{"compound": "K2EuSiSe5", "space_group": "P21/c", "method": "LAK", "spin moment of europium [μ_B]": 6.90}
{"compound": "Eu2O2(SO4)", "space_group": "C2/c", "method": "optB88-vdW", "spin moment of europium [μ_B]": 6.05, "spin moment of oxygen [μ_B]": 0.25}
{"compound": "Eu2W3O12", "space_group": "C2/c", "method": "r2SCAN+D3", "spin moment of europium [μ_B]": 5.95}
{"compound": "Eu3S4", "space_group": "I-43d", "method": "r2SCAN+rVV10", "spin moment of europium [μ_B]": 6.46}